r²SCAN run on BaPbHfZrO6 [Pmmm] (remark: doubtful: it includes the strain energy of another functional's geometry) finished: E_f = -3.23 eV atom⁻¹
PBE run on VCrO₃ [No. 146] finished: E_f = -2.08 eV atom⁻¹
MACE-MPA-0 (machine-learned potential) run on Zn₂MgO₃ [No. 5], C2 atomic arrangement with 56% mixed pairs finished: E_f = -1.97 eV atom⁻¹
LAK run on InAuNi [No. 156] (remark: doubtful: it includes the strain energy of another functional's geometry) finished: E_f = 0.06 eV atom⁻¹